[rev-vdW-DF2] hexagonal V4Al23 [P63/mmc]: enthalpy of formation at 298 K (harmonic approximation) = -0.168 eV/atom
[RPBE//r2SCAN+rVV10] Ir(111) with a terrace O density of 3.9 per nm², etch step *IrO + *O → IrO2(g) (the Ir is an adatom, and takes O from the terrace), 1.02 nm² cell (remark: not checked against measurements; a higher saddle may lie on the way; the open-shell product is less sure): overall energy barrier, desorption included (largest energy rise from any state to any later state) = 2.43 eV